First-principles data

Within r2SCAN+rVV10, a freestanding HfO2 membrane with (011) faces and 8 cation layers, derived from the monoclinic P21/c polymorph (with 1 × (O replaced by 2 Cl) on each face per 37 Å² cell) (remark: not checked against measurements) is found to have a cation sublattice layer spacing L1–L2 (L1 at the surface, both faces averaged) of 1.461 angstrom, a cation sublattice layer spacing L2–L3 (L1 at the surface, both faces averaged) of 2.156 angstrom, a cation sublattice layer spacing L3–L4 (L1 at the surface, both faces averaged) of 1.518 angstrom and a cation sublattice layer spacing L4–L5 (L1 at the surface, both faces averaged) of 2.157 angstrom.

Within r2SCAN+rVV10, an unsupported (100) slab of rutile TiO2 (space group P42/mnm) containing 6 cation layers (2×2 cell, with 5 H2O taken up on each face per 54 Å² cell) (remark: not checked against measurements) is found to have a cation sublattice layer spacing L1–L2 (L1 at the surface, both faces averaged) of 2.262 angstrom, a cation sublattice layer spacing L2–L3 (L1 at the surface, both faces averaged) of 2.326 angstrom and a cation sublattice layer spacing L3–L4 (L1 at the surface, both faces averaged) of 2.273 angstrom.

Within r2SCAN+rVV10, a free-standing (100) film of 2 cation layers cut from polar orthorhombic (Pca21) Hf0.5Zr0.5O2 (polar axis c, Hf and Zr in alternate planes, in-plane lattice relaxed, with areas as cut, bare, faces named by its polarization as cut) (remark: not checked against measurements; the film left that phase as it relaxed, and what it became depends on the search) is found to have an out-of-plane distance between metal-ion layers 1 and 2, numbered from the positively poled face of 2.401 angstrom.

a slab model of the tetragonal ZrO2 (112) surface (P42/nmc, free-standing, 8 cation layers) (indexed on a 3.6 × 3.6 × 5.2 Å cell, in-plane lattice relaxed, with areas as cut, bare) was studied in r2SCAN+rVV10 (remark: not checked against measurements; the film left that phase as it relaxed, and what it became depends on the search), where its cation sublattice layer spacing L1–L2 (L1 at the surface, both faces averaged) equals 1.605 angstrom, its cation sublattice layer spacing L2–L3 (L1 at the surface, both faces averaged) equals 1.987 angstrom, its cation sublattice layer spacing L3–L4 (L1 at the surface, both faces averaged) equals 1.983 angstrom and its cation sublattice layer spacing L4–L5 (L1 at the surface, both faces averaged) equals 1.904 angstrom.

a free-standing β-Ga2O3 (010) slab (C2/m phase) with 3 cation layers (indexed on a 12.2 × 3.0 × 5.8 Å cell, bare) was studied in r2SCAN+rVV10 (remark: not checked against measurements; the film left that phase as it relaxed, and what it became depends on the search), where its cation sublattice layer spacing L1–L2 (L1 at the surface, both faces averaged) equals 1.540 angstrom.

Within r2SCAN+rVV10, a free-standing (001) film of 6 cation layers cut from θ (C2/m) Al2O3 (indexed on a 11.8 × 2.9 × 5.6 Å cell, 2×1 cell, with 2 × (O replaced by 2 F) on each face per 34 Å² cell) (remark: not checked against measurements) is found to have a cation sublattice layer spacing L1–L2 (L1 at the surface, both faces averaged) of 2.615 angstrom, a cation sublattice layer spacing L2–L3 (L1 at the surface, both faces averaged) of 2.842 angstrom and a cation sublattice layer spacing L3–L4 (L1 at the surface, both faces averaged) of 2.606 angstrom.